Formula; System; Theory; Remark; log_10 k(300 °C) for barrier crossing by the adsorbed reactant (k in s⁻¹); log_10 k(400 °C) for barrier crossing by the adsorbed reactant (k in s⁻¹)
low-cristobalite SiO2(101) carrying 4.9 single (Q³) SiOH groups per 100 Å²; "reaction O-SiHMe2* + NH3 → O-SiMe2(NH2)* + H2 (co-reactant's ligand exchange; following O-H* + SiH2Me2 → O-SiHMe2* + H2; the grafted Si is bonded to one O of the surface), calculated in a cell of 1.63 square nanometers"; transition-state theory on HSE06-D3(BJ)//r²SCAN+rVV10 with a CCSD(T) cluster correction; r2SCAN+rVV10 missed its lab check on barriers; -2.8; -0.9